Simulation summary

Within r2SCAN meta-GGA, HfRu2Al10 in Cmcm is found to have a theoretical energy band gap of 0.00 eV.
Ti2NiGa3 in Pmm2 was studied in r2SCAN meta-GGA, where its elastic modulus c$_{11}$ equals 206 GPa, its elastic modulus c$_{12}$ equals 75.4 GPa, its elastic modulus c$_{13}$ equals 76.3 GPa, its elastic modulus c$_{22}$ equals 255 GPa, its elastic modulus c$_{23}$ equals 113 GPa and its elastic modulus c$_{33}$ equals 256 GPa.